First-principles data

crystal & space group & functional & n_max at 1550 nm \\
\hline
Al2Mo3N6 & #193 & r2SCAN+rVV10 with the gap of HSE06, with independent particles & 3.70 \\